Simulation summary

r²SCAN predicts that Ir-193 Moessbauer spectrometry of TiIrGe (space group No. 62) has an isomer shift (IS) at the Ir site relative to Ir metal of -0.09 mm/s.

r²SCAN predicts that Ir-193 Moessbauer spectrometry of YIrPtGe₂ (space group No. 129) has an isomer shift (IS) at the Ir site relative to Ir metal of -0.56 mm/s.

r²SCAN gives the 193Ir Mössbauer spectrum of Ca2GaIrO6 (space group P21/c) an isomer shift (IS) at the Ir site relative to Ir metal of -0.24 mm/s.

r²SCAN predicts that the 193Ir Mössbauer spectrum of Ir2CuZn3 (space group Cmmm) has an isomer shift (IS) at the Ir site relative to Ir metal of -1.21 mm/s.

r²SCAN predicts that Ir-193 Moessbauer spectrometry of V₂MnIr (space group No. 216) has an isomer shift (IS) at the Ir site relative to Ir metal of 1.45 mm/s and a QS(Ir) of 0.00 mm/s.

r²SCAN predicts that Ir-193 Moessbauer spectrometry of YZrIr₄ (space group No. 216) has an isomer shift (IS) at the Ir site relative to Ir metal of 1.00 mm/s.

r²SCAN gives Ir-193 Moessbauer spectrometry of TiRhIrAl (space group No. 216) an isomer shift (IS) at the Ir site relative to Ir metal of 0.69 mm/s and a QS(Ir) of 0.00 mm/s.

r²SCAN gives Ir-193 Moessbauer spectrometry of Co₅Ir (space group No. 189) an isomer shift (IS) at the Ir site relative to Ir metal of 0.99 mm/s.

r²SCAN predicts that the 193Ir Mössbauer spectrum of CaZrIr2Al (space group I-4m2) has an isomer shift (IS) at the Ir site relative to Ir metal of 2.13 mm/s.

r²SCAN gives the 193Ir Mössbauer spectrum of Zr5Ir2In4 (space group Pbam) an isomer shift (IS) at the Ir site relative to Ir metal of 1.75 mm/s.

r²SCAN predicts that Ir-193 Moessbauer spectrometry of La₃IrAg (space group No. 62) has an isomer shift (IS) at the Ir site relative to Ir metal of 3.32 mm/s.

r²SCAN predicts that Ir-193 Moessbauer spectrometry of La₆Ru₂IrAu (space group No. 146) has an isomer shift (IS) at the Ir site relative to Ir metal of 3.65 mm/s.

r²SCAN gives Ir-193 Moessbauer spectrometry of Ir₂Sn₃ (space group No. 15) an isomer shift (IS) at the Ir site relative to Ir metal of -0.28 mm/s.

r²SCAN predicts that Ir-193 Moessbauer spectrometry of ScHfRhIr (space group No. 216) has an isomer shift (IS) at the Ir site relative to Ir metal of 1.83 mm/s and a QS(Ir) of 0.00 mm/s.

r²SCAN gives the 193Ir Mössbauer spectrum of NbIr2Zn (space group I4/mmm) an isomer shift (IS) at the Ir site relative to Ir metal of 0.40 mm/s.

r²SCAN gives Ir-193 Moessbauer spectrometry of Hf₂IrGe (space group No. 11) an isomer shift (IS) at the Ir site relative to Ir metal of 2.08 mm/s.

r²SCAN predicts that Ir-193 Moessbauer spectrometry of Ca₂Ir₂Ge (space group No. 15) has an isomer shift (IS) at the Ir site relative to Ir metal of 1.39 mm/s.

r²SCAN predicts that Ir-193 Moessbauer spectrometry of Y₃Mg₃IrZn₂ (space group No. 189) has an isomer shift (IS) at the Ir site relative to Ir metal of 1.64 mm/s.

r²SCAN gives the 193Ir Mössbauer spectrum of HfRhIrIn (space group I-4m2) an isomer shift (IS) at the Ir site relative to Ir metal of 0.07 mm/s.

r²SCAN predicts that the 193Ir Mössbauer spectrum of Ba2FeIr3O12 (space group R-3m) has an isomer shift (IS) at the Ir site relative to Ir metal of 0.20 mm/s.

r²SCAN gives Ir-193 Moessbauer spectrometry of Y₃Ir₂PdAl₃ (space group No. 189) an isomer shift (IS) at the Ir site relative to Ir metal of 1.90 mm/s.

r2SCAN+rVV10 predicts that Ir-193 Moessbauer spectrometry of Ba₂RhIr (space group No. 160) has an isomer shift (IS) at the Ir site relative to Ir metal of 2.33 mm/s.

r²SCAN predicts that Ir-193 Moessbauer spectrometry of Mg₂IrPt (space group No. 123) has an isomer shift (IS) at the Ir site relative to Ir metal of -0.35 mm/s.

r²SCAN predicts that the 193Ir Mössbauer spectrum of Sr3ScIrO6 (space group R-3c) has an isomer shift (IS) at the Ir site relative to Ir metal of -1.54 mm/s.